compound & method & remark & adatom–Mg bond length (shortest) at the lowest-barrier diffusion transition state [Å] & adatom z coordinate at the saddle point of the easiest hop, with the clean surface's topmost atom at z = 0 [Å] & absolute Hirshfeld spin moment of the adatom at the saddle point of the easiest hop [Bohr magnetons] \\
\hline
a single Ru adatom on Mg(0001) & r²SCAN+rVV10 & functionals disagree on its spin & 2.55 & 1.63 & 1.98 \\